Simulation summary

HSE06 predicts that interstitial H near the interfaces of Hf0.5Zr0.5O2 over SiO2 on Si(001) (1.7 Å on the SiO2 side of interface 2, the first interface of SiO2 with Hf0.5Zr0.5O2, bonds to 1 O (q = +1), to 2 Hf (q = -1)) (remark: one site in one model; this method missed its lab check) has a one third of the trace of the 1H hyperfine tensor A, atom with the most spin, charge state 0 of 1438.4 MHz.